Simulation summary

## InGaZnO₄ (amorphous, low density, 4.75 g/cm³), In atom (bonded to 5 O; 3.90 Å from the defect) at an O vacancy (charge +2; the missing O was bonded to 1 In and 2 Ga; nearest metals Ga at 1.9 Å, Ga at 2.0 Å, In at 2.4 Å, Ga at 3.3 Å and Ga at 3.5 Å)
DFT (r2SCAN) results
remark: such values missed their lab check, which had only other elements; a learned potential made the glass
indium-115 quadrupolar coupling C_Q: -185 MHz
electric field gradient asymmetry parameter: 0.75